r²SCAN+rVV10 gives glassy 28.2Bi$_2$O$_3$–71.8TeO$_2$ (mol%) (remark: a learned potential made the glass) a density (d) of 6.916 g/cm^3, an elastic modulus of 43.2 GPa, an average cation coordination number of 4.76, a bond length (mean) of 2.158 Å and a formation energy per atom (E$_{form}$) of -1.22 eV/atom.
r²SCAN+rVV10 predicts that glassy 62TiO$_2$–21HfO$_2$–17SiO$_2$ (mol%) (remark: a learned potential made the glass) has a density (d) of 4.858 g/cm^3, an elastic modulus of 123 GPa, an average cation coordination number of 5.46, a bond length (mean) of 1.940 Å and a formation energy per atom (E$_{form}$) of -3.32 eV/atom.
r²SCAN+rVV10 predicts that glassy Sb$_{25}$Te$_{75}$ (remark: a learned potential made the glass) has a density (d) of 5.909 g/cm^3, an elastic modulus of 20.9 GPa, an average number of nearest neighbors per atom of 2.57, a bond length (mean) of 2.900 Å and a formation energy per atom (E$_{form}$) of 0.0411 eV/atom.
r²SCAN+rVV10 gives glassy Ge$_{15}$Te$_{85}$ (remark: a learned potential made the glass) a density (d) of 5.548 g/cm^3, an elastic modulus of 19.2 GPa, an average number of nearest neighbors per atom of 2.44, a bond length (mean) of 2.746 Å and a formation energy per atom (E$_{form}$) of 0.0931 eV/atom.